Calculated properties

With revPBE, we obtain for the (100) surface plane of LiFeAs (lithium iron arsenide) (P4/nmm) (3.8 Å film) a density of states within about 0.2 eV of the Fermi level of 0.543 states/eV per atom, a spin polarisation near the Fermi level of 19.60 % and a largest spin moment on one atom of 2.275 μB. With DFT-PBE, we obtain for AsPTa$_{2}$ (P$\bar{6}$m2) a density of states within about 0.2 eV of the Fermi level of 0.157 states/eV per atom and a mean Fermi velocity of 3.228 10⁵ m/s. With DFT-r2SCAN, we obtain for the (010) surface plane of Ge$_{2}$NiPt (P2$_{1}$/m) (3.6 Å film) a density of states within about 0.2 eV of the Fermi level of 0.467 states/eV per atom. Calculations on the (10$\bar{1}$0) surface plane of NiAs-type nickel bismuthide (P6$_{3}$/mmc) (7.1 Å film) with DFT-PBEsol yield a density of states within about 0.2 eV of the Fermi level of 0.930 states/eV per atom. Calculations on a (10-10) film of NiZnSn2 (about 7 Å thick) with DFT-PBEsol yield a density of states within about 0.2 eV of the Fermi level of 0.561 states/eV per atom. Calculations on a (111) film of Ag (elemental silver) (about 10 Å thick) with DFT-PBEsol yield a density of states within about 0.2 eV of the Fermi level of 0.295 states/eV per atom. With DFT-PBE, we obtain for the (001) surface plane of Ag$_{5}$Li$_{2}$ (C2/m) (8.6 Å film) a density of states within about 0.2 eV of the Fermi level of 0.350 states/eV per atom. With DFT-PBEsol, we obtain for the (001) surface of SrSnP (P4/nmm) (8.9 Å film) a density of states within about 0.2 eV of the Fermi level of 0.482 states/eV per atom.